Within DFT (r2SCAN), Ag₆MgF₁₂ (space group R3̄) is found to have a plasma frequency of 0.61 eV, a rms Fermi velocity of 0.81 ×10⁵ m/s, a resistivity times mean free path of 116 ×10⁻¹⁶ Ω m², a lowest plasma frequency of 0.57 eV, a highest plasma frequency of 0.69 eV and a resistivity times mean free path along best axis of 97.0 ×10⁻¹⁶ Ω m².
CICl2F3 (space group Cmce) was studied in r2SCAN+rVV10, where its mean Bader charge (C) equals 1.97 e, its mean Bader charge (I) equals 0.95 e, its mean Bader charge (Cl) equals -0.47 e and its mean Bader charge (F) equals -0.66 e.
LaRh₂Al₂ (space group I4/mmm) was studied in DFT (r2SCAN), where its electrons per atom (filled shells, Al 3p) equals 2.0 and its band centre from the Fermi level (filled shells, Al 3p) equals -2.90 eV.
Within DFT (r2SCAN), Sr4Cu2O7 (space group P21/c) is found to have a mean Bader basin volume (Sr) of 16.3 Å³, a mean Bader basin volume (Cu) of 9.4 Å³ and a mean Bader basin volume (O) of 13.7 Å³.
Ba₂ScAlS₅ (space group Cmc2₁) was studied in r2SCAN+rVV10, where its bulk over shear modulus equals 1.90, its longitudinal sound speed equals 4.74 km/s, its transverse sound speed equals 2.64 km/s, its mean sound speed equals 2.93 km/s, its Debye temperature equals 300 K and its minimum lattice thermal conductivity equals 0.65 W/(m K).
Ba₂SnS₄ (space group P2₁/m) was studied in r2SCAN+rVV10, where its hole mass (along b) equals 0.27 m_e, its hole mass (at 5° from a) equals 4.0 m_e and its hole mass (at 5° from the normal to the ab plane) equals 7.7 m_e.
Within DFT (r2SCAN), Sc₈P₃Te₄S (space group R3̄m) is found to have a mean Bader charge (Sc) of 1.61 e, a mean Bader charge (P) of -2.02 e, a mean Bader charge (Te) of -1.30 e and a mean Bader charge (S) of -1.64 e.
Within r2SCAN+rVV10, C3H3O2N4I (space group P-1) is found to have a bulk modulus of 15 GPa.